Simulation summary

At the B3LYP-D4/C-PCM with no outer waters level, aqueous [Fe(C3H4N2)2(H2O)4]²⁺ (octahedral, quintet, ligand bound by 2 ring N, protonated at ring N ×2; ligand, in any protonation state: imidazole) shows a shortest bond length from Fe to the ligand's ring N of 2.117 Å, a longest bond length from Fe to the ligand's ring N of 2.129 Å, a shortest bond distance between iron and an aqua ligand of 2.199 Å and a greatest iron–oxygen bond length to an aqua ligand of 2.213 Å.
According to r2SCAN+rVV10 on rev-vdW-DF2 geometries, an ordered monolayer of the silanetriol C8H20O3Si (O-H* + R-Si(OH)3 → O-Si(OH)2R* + H2O, R = octyl) on hydroxylated rutile SnO2(110), with 4.7 terminal OH and 4.7 bridging OH per nm² (remark: this kind of calculation missed its lab check; sensitive to the slab's thickness; the silanes aren't cross-linked) has an energetically most favourable coverage on a per-molecule basis, of 3.11 and 4.66 of 3.11 molecules/nm².
According to r2SCAN meta-GGA, an In atom (with a share of the trapped electrons; neighbours O at 2.13, 2.17 and 2.25 Å; nearest metal In at 2.95 Å; 1.88 Å from the defect) at an O vacancy with one H 3.5 Å away (charge -1; as H on metal; the missing O was bonded to 3 In and 1 Zn; the metals nearest to the vacant site are In at 1.9 Å, In at 2.2 Å, In at 2.2 Å, In at 2.4 Å and Zn at 2.9 Å) in amorphous indium gallium zinc oxide with an atomic ratio of In:Ga:Zn = 4:2:3 (remark: a learned potential made the glass; it may ionize in a larger cell; metals trap two of the electrons, and in HSE06 such forms are almost never as stable as charge +1) has a change in atomic-sphere s occupancy Δn_s (same atom, with the defect minus without) of 0.18.
At the LAK on r2SCAN geometries level, an In atom (bonded to 5 O; 3.55 Å from the defect) at an O vacancy with one H 3.4 Å away (charge -1; as H on metal; the missing O was bonded to 3 In and 1 Zn; the metals nearest to the vacant site are Ga at 1.6 Å, In at 1.7 Å, In at 2.4 Å, Zn at 3.0 Å and In at 3.6 Å) in amorphous indium gallium zinc oxide with an atomic ratio of In:Ga:Zn = 2:1:1 (remark: such values missed their lab check, which had only other elements; a learned potential made the glass; metals trap two of the electrons, and in HSE06 such forms are almost never as stable as charge +1) shows a nuclear quadrupole interaction constant C_Q(¹¹⁵In) of -131 MHz.
At the r2SCAN ΔSCF level, Cl on S's site next to interstitial H in zinc-blende ZnS (F-43m) (charge 0, atom: Zn with 1 H at 1.70 Å, 3 S at 2.33 to 2.48 Å and 1 Cl at 2.79 Å, 1.7 Å from the defect) (remark: such values missed their lab check, which had only other elements) shows a Zn 2p binding energy shift with respect to the pristine bulk of -0.14 eV, a Zn 2p BE shift due to initial-state effects, relative to the perfect lattice of -0.20 eV and a final-state term of the Zn 2p CLS (referenced to the defect-free bulk) of 0.06 eV.
According to TASK on r2SCAN geometries, anatase TiO2 (I41/amd) with a 1.56% H fraction on the O sublattice (9.1×10²⁰ cm⁻³) (neutral dopants in a periodic supercell, undoped r2SCAN lattice parameters, without SOC) (remark: not checked against measurements) has an Ω_cell × rms electron–dopant matrix element M_kk′ for k and k′ 0.66 Å⁻¹ apart at 0.12 eV from the band edge of 10 eV Å³.
At the HISS level, interstitial H in amorphous In-Ti-O with an In/Ti atomic ratio of 5/1 (number of atoms: 155, sample index: 6) (remark: a learned potential made the glass; the activation energy is too high, to judge by measurements on In-Ga-Zn oxides) shows an activation energy for long-range migration out of the deepest trap site, charge +1 of 1.49 eV.
According to r2SCAN+rVV10, a loss peak (mostly the O-H stretch of hydrogen-bonded OH bonded to Ga and In) in the infrared difference spectrum (after less before, reacting groups only, field normal to the surface, 20 cm-1 line width) of the step O-SiH2(NHtBu)* + H2O → O-SiH2(OH)* + tBuNH2 (earlier: SiH2(NHtBu)2 binds at O-H and loses NHtBu as tBuNH2) on amorphous InGaZnO4 with 6.9 OH/nm² (lateral cell size 1.2 nm²) (remark: such values missed their lab check in r2SCAN+rVV10; one small patch, and a learned potential made the glass; the product may have lower forms) has a harmonic frequency of 3205 cm-1.